Simulation summary

Q: What does MACE-MPA-0 (machine-learned potential) give for Cd2In3GaO8 (R-3m) (remark: without LO-TO splitting)?
A: The highest zone-center phonon is 590 cm-1.